* SiO2, recoil event initiated on the oxygen sublattice, α-quartz type, PKA coordinated by 2 Si, 180-atom supercell, 0 K, recoil direction [0.1 0.09 -0.19 1], 54° from the direction to a bonded neighbor, impact parameter 1.3 Å with the Si atom 1.0 Å ahead, PKA energy 15.7 eV, single trajectory: r2SCAN molecular dynamics number of surviving O vacancies 1, number of surviving Si vacancies 0.00, number of surviving interstitials, off-site atoms and antisites 2, N_repl (same-species replacements) 0.00, distance between the initial and final positions of the primary knock-on atom (PKA) 3.0 Å